ThVB₄ (Cmmm, orthorhombic) by r2SCAN with spin–orbit coupling → magnetic anisotropy energy density 0.14 MJ/m³, magnetocrystalline energy 0.059 meV per magnetic atom
HfTi2Bi (P4/mmm) by r2SCAN with spin–orbit coupling → magnetic anisotropy energy density -2.83 MJ/m³, magnetocrystalline energy -0.72 meV per magnetic atom
CoNi₈Cu₂ (C2/m, monoclinic) by r2SCAN with spin–orbit coupling → magnetic anisotropy energy density 0.36 MJ/m³, magnetocrystalline energy 0.029 meV per magnetic atom, anisotropy field Ba 1.2 T, κ (magnetic hardness) 0.92, theoretical (BH)_max 106 kJ/m³
TiCo2Ga5 (I4/mmm) by r2SCAN with spin–orbit coupling → magnetic anisotropy energy density -0.078 MJ/m³, magnetocrystalline energy -0.018 meV per magnetic atom